ScPd2 [Fddd] by DFT-r2SCAN → formation energy per atom -0.9 eV/atom